1. intermetallic Au3CuAg2 (space group C2/m, #12): GGA-PBEsol density of states within about 0.4 eV of the Fermi energy 0.262 states/eV per atom, isotropic shear modulus μ (Hill approximation) 33.27 GPa, VRH Young's modulus 93.11 GPa, ω_max(Γ) of the simulation cell 179.4 cm^-1, E_mix (ref. AuCu and AuAg, both P4/mmm) 28.73 meV per atom, polycrystalline Poisson's ratio ν (Hill average) 0.399